NaNbSe<sub>2</sub> (P6<sub>3</sub>/mmc, hexagonal) by r²SCAN -> E<sub>f</sub> -1.20 eV per atom
Cs2GeBr2F4 (I4/mmm) by PBEsol -> E<sub>f</sub> -2.21 eV per atom
Al<sub>3</sub>BeIr<sub>4</sub> (Im-3m, cubic) by PBEsol -> E<sub>f</sub> -0.85 eV per atom
potassium Kurrol's salt (KPO3) (P21/c) by r²SCAN -> E<sub>f</sub> -2.45 eV per atom; vs observed: formation enthalpy -1246 kJ/mol (monoclinic)
Ca(SCN)2 (C2/c) by HSE06 -> E<sub>f</sub> -0.41 eV per atom
elpasolite Cs<sub>2</sub>F<sub>6</sub>GaK by r²SCAN -> E<sub>f</sub> -3.09 eV per atom
lithium monoboride (LiB) (P6<sub>3</sub>/mmc, hexagonal) by r²SCAN+rVV10 -> E<sub>f</sub> -0.20 eV per atom
Cl<sub>6</sub>Pb<sub>2</sub>Sn (P-62m, hexagonal) by r²SCAN+rVV10 -> E<sub>f</sub> -1.35 eV per atom
H<sub>2</sub>K<sub>2</sub>Pd (I4/mmm, tetragonal) by r²SCAN -> E<sub>f</sub> -0.31 eV per atom
HfPd<sub>5</sub> (Cmmm, orthorhombic) by r²SCAN -> E<sub>f</sub> -0.64 eV per atom
barium selenide (BaSe) (Cmcm, orthorhombic) by r²SCAN+rVV10 -> E<sub>f</sub> -2.28 eV per atom; vs observed: BaSe (cubic, Fm-3m): formation enthalpy -364 kJ/mol
Br<sub>2</sub>ClK (P4/mmm, tetragonal) by r²SCAN+rVV10 -> E<sub>f</sub> -1.08 eV per atom
Cs2AgAlAs2 (Ibam) by r²SCAN+rVV10 -> E<sub>f</sub> -0.58 eV per atom
LiBa2AgTe4 (P-4m2) by r²SCAN+rVV10 -> E<sub>f</sub> -1.28 eV per atom
S<sub>2</sub>SnSr (Pm, monoclinic) by vdW-DF-cx -> E<sub>f</sub> -1.39 eV per atom
AsGeRb (P6<sub>3</sub>mc, hexagonal) by r²SCAN -> E<sub>f</sub> -0.36 eV per atom
Ca<sub>2</sub>GeLiN<sub>3</sub> (C2/c, monoclinic) by r²SCAN -> E<sub>f</sub> -0.83 eV per atom
Al<sub>3</sub>CuMg<sub>3</sub>Si<sub>2</sub> (P-6, hexagonal) by r²SCAN -> E<sub>f</sub> -0.05 eV per atom
C<sub>6</sub>LuY<sub>2</sub> (I4/mmm, tetragonal) by r²SCAN -> E<sub>f</sub> -0.34 eV per atom
INi<sub>2</sub>Po<sub>2</sub> (R-3m, rhombohedral) by r²SCAN -> E<sub>f</sub> -0.07 eV per atom
NbTe<sub>2</sub>Zr (P-6m2, hexagonal) by r²SCAN+rVV10 -> E<sub>f</sub> -0.62 eV per atom
AgF<sub>6</sub>FeLi<sub>2</sub> (R3, rhombohedral) by r²SCANh -> E<sub>f</sub> -2.62 eV per atom
AgCl<sub>3</sub>Sn (R3c, rhombohedral) by r²SCAN+rVV10 -> E<sub>f</sub> -0.96 eV per atom
Zn2AlSbN4 (Pc) by r²SCAN -> E<sub>f</sub> -0.41 eV per atom
LaPd<sub>2</sub>Si<sub>6</sub>Th (P4mm, tetragonal) by r²SCAN -> E<sub>f</sub> -0.68 eV per atom
CaSbTe<sub>2</sub> (P4/mmm, tetragonal) by PBEsol -> E<sub>f</sub> -0.80 eV per atom
GeNaP (P6<sub>3</sub>mc, hexagonal) by r²SCAN -> E<sub>f</sub> -0.37 eV per atom
AlCd<sub>2</sub>SbSe<sub>2</sub> (Imm2, orthorhombic) by HSE06 -> E<sub>f</sub> -0.62 eV per atom
double perovskite Ba<sub>2</sub>O<sub>6</sub>SbSc by HSE06 -> E<sub>f</sub> -2.77 eV per atom
B<sub>3</sub>MoO<sub>8</sub>Rb (P1, triclinic) by r²SCAN -> E<sub>f</sub> -2.38 eV per atom
Cl<sub>6</sub>NiRa<sub>2</sub> (Fm-3m, cubic) by r²SCAN+rVV10 -> E<sub>f</sub> -2.37 eV per atom
CdMoTeO6 (P-421m) by r²SCAN+rVV10 -> E<sub>f</sub> -1.68 eV per atom